r2SCAN+rVV10 run on Fm-3m NbC(100) on Pm-3m CoGa(110) finished: work of separation = 2.04 J/m², shortest distance across = 1.87 Å, contact potential = -1.25 eV